DFT results

We ran r²SCAN on Sc6 Se1 Te2 (space group C2/m, no. 12) and found that its compression modulus is 74 GPa.